Simulation summary

Calculations on ordered Ba2Ge0.5Si0.5O2 (space group #31) with PBEsol, on the structure from r2SCAN, of the electrons alone yield a refractive index n (PBEsol) of 2.957 and a birefringence Δn calculated with PBEsol of 0.231.
With PBEsol, on the structure from HSE06, of the electrons alone, at long wavelengths, we obtain for CaSiN2 (space group #122) a refractive index n (PBEsol) of 2.246 and a birefringence Δn calculated with PBEsol of 0.023.
Calculations on Tl2PbHfSe4 (space group #15) with PBEsol, on the structure from r2SCAN+rVV10, of the electrons alone yield a refractive index n (PBEsol) of 3.502 and a birefringence Δn calculated with PBEsol of 0.129.
Calculations on TlCrCl3 (space group #15) with PBEsol, on the structure from r2SCAN+U, of the electrons alone yield a refractive index n (PBEsol) of 2.186 and a birefringence Δn calculated with PBEsol of 0.287.
With PBEsol, on the structure from HSE06, of the electrons alone, we obtain for CsCuO (space group #63) a refractive index n (PBEsol) of 1.963 and a birefringence Δn calculated with PBEsol of 0.465.
With PBEsol, on the structure from r2SCAN+U, of the electrons alone, we obtain for MnSiF6 (space group #163) a refractive index n (PBEsol) of 1.498 and a birefringence Δn calculated with PBEsol of 0.025.